We ran PBEsol on cubic NiIr [No. 221] (at 1.5 GPa) and found that its volume per atom is 12 Å³ per atom.